Formula	Space group	System	Method	Electron affinity [eV]
CdZn2S2Se(100)	I-4m2, No. 119	slab thickness = 7.9 Å	r²SCAN	3.80
SrCd2Sb2	-	thin film exposing the (11-20) face, thickness: approx. 9 Å	GGA-PBEsol	3.29
GaSBr	Pmmn	sheet, 1 layer	rev-vdW-DF2	5.14
Cd2Zn3S5	R3m	(11-20) surface, 5.9 Å film	GGA-PBEsol	3.85